r2SCAN predicts that SrRu2As2 [I4/mmm] has a plasma frequency of 3.4 eV, an rms Fermi velocity of 0.53 ×10⁶ m/s, an ω_log of 12 meV, a λ-weighted rms phonon frequency √⟨ω²⟩ of 16 meV, an Eliashberg function moment 2∫ω α²F(ω) dω of 93 meV² and a median phonon energy weighted by α²F(ω)/ω of 9.4 meV.
r2SCAN predicts that Be3(AsO4)2·2H2O [C2/c] has an optical permittivity ε_opt of 2.62, an ionic permittivity of 3.42, a refraction index of 1.62, a refractive index anisotropy (Δn) of 0.013, a sub-gap reflectivity R of 0.056 and an optical polarizability of 15.7 Å³ per formula unit.
r²SCAN + SOC gives electrons in the conduction band of zeta-vanadia a Seebeck coefficient S at T = 300 K and doping concentration 1e+18 cm⁻³ of -633 uV/K, a Seebeck coefficient S at T = 300 K and doping concentration 1e+19 cm⁻³ of -435 uV/K, a Seebeck coefficient S at T = 300 K and doping concentration 1e+20 cm⁻³ of -238 uV/K and a Seebeck coefficient S at T = 300 K and doping concentration 1e+21 cm⁻³ of -50 uV/K.
r2SCAN predicts that scandium tellurite [P6_3/m] has a vibrational free energy at 50 K of 64 meV/atom, a vibrational free energy at 100 K of 62 meV/atom, a vibrational free energy at 200 K of 50 meV/atom, a vibrational free energy at 298 K of 30 meV/atom, a vibrational free energy at 600 K of -67 meV/atom and a vibrational free energy at 1000 K of -250 meV/atom.
r²SCAN+rVV10 gives MgCdSn2As4 [I-4] (at 600 kelvin) an intragrain lattice thermal conductivity along a for a grain size of 100 nm of 1.8 W m-1 K-1, a b-axis lattice thermal conductivity of a single 100 nm grain of 1.8 W m-1 K-1 and a lattice thermal conductivity along the c axis within a single 100 nm grain of 1.6 W m-1 K-1.
HSE06 gives electrons in the conduction band of Ge3Si2O(PO4)6 [P-31c] a maximum PF/τ at 300 K of 3.3 ×10¹⁰ W/(m K² s), a maximum PF/τ at 600 K of 9.0 ×10¹⁰ W/(m K² s) and a maximum PF/τ at 900 K of 14 ×10¹⁰ W/(m K² s).
HSE06 + SOC predicts that rhombohedral silver antimony telluride has a S_undoped(300 K) of 25 uV/K, a S_undoped(600 K) of 27 uV/K and a S_undoped(900 K) of 19 uV/K.
r²SCAN+U gives MgW2O6 [Pmn2_1] a vibrational free energy at 50 K of 69 meV/atom, a vibrational free energy at 100 K of 67 meV/atom, a vibrational free energy at 200 K of 59 meV/atom, a vibrational free energy at 298 K of 44 meV/atom, a vibrational free energy at 600 K of -39 meV/atom and a vibrational free energy at 1000 K of -204 meV/atom.
r²SCAN + SOC predicts that electrons in the conduction band of BaHfSi3O9 [P-6c2] has a Seebeck coefficient S at T = 300 K and doping concentration 1e+18 cm⁻³ of -441 uV/K, a Seebeck coefficient S at T = 300 K and doping concentration 1e+19 cm⁻³ of -248 uV/K, a Seebeck coefficient S at T = 300 K and doping concentration 1e+20 cm⁻³ of -90 uV/K and a Seebeck coefficient S at T = 300 K and doping concentration 1e+21 cm⁻³ of -68 uV/K.
r²SCAN + SOC predicts that electrons in the conduction band of antimony sulfobromide [Pnma] has a maximum PF/τ at 300 K of 14 ×10¹⁰ W/(m K² s), a maximum PF/τ at 600 K of 25 ×10¹⁰ W/(m K² s) and a maximum PF/τ at 900 K of 33 ×10¹⁰ W/(m K² s).
r²SCAN + SOC predicts that holes in TlLuTe2 [R-3m] (remark: The undoped crystal's own electrons and holes change the coefficient by 10 μV/K or more up to 10¹⁸ per cm³ at 900 K, and the second set's often at heavier doping and lower temperature too. Those values hang on the gap, and on giving electrons and holes the same relaxation time. r2SCAN usually makes a gap too narrow. HSE06 gives these bands a gap of 0.79 eV) has a Seebeck coefficient S at T = 900 K and doping concentration 1e+18 cm⁻³ of 196 uV/K, a Seebeck coefficient S at T = 900 K and doping concentration 1e+19 cm⁻³ of 237 uV/K and a Seebeck coefficient S at T = 900 K and doping concentration 1e+20 cm⁻³ of 97 uV/K.
r2SCAN gives AuCrS4 [P2/m] (remark: without LO-TO splitting) an ω_max(Γ) of 458 cm⁻¹.